Computed values

We ran PBEsol+DMFT on Sc3TiN4 (No. 13) and found that its largest local d moment surviving at long times in the paramagnet is 0.053 μ_B, its largest instantaneous d-shell magnetic moment is 1.345 μ_B and its quasiparticle mass enhancement is 1.074.

We ran HSE06 on KMg2F5 (No. 71) and found that its calculated minimum vertical band gap is 8.857 eV.

When CoAlCl6 (No. 15) is calculated with rev-vdW-DF2, the ΔHf is -1.26 eV/atom.

When SnCdSSe (No. 10) is calculated with HLE17, the median photon energy of the optical transitions is 3.573 eV.